Computed values

LDA gives WC-type TaC an electronic density of states near the Fermi level (within about 0.2 eV) of 0.797 states/eV per atom and an average v_F of 3.807 10⁵ m/s.
LDA gives the (1 1 0) facet of B20 NiSi [#198] (9.6 Å film) an electronic density of states near the Fermi level (within about 0.2 eV) of 0.434 states/eV per atom.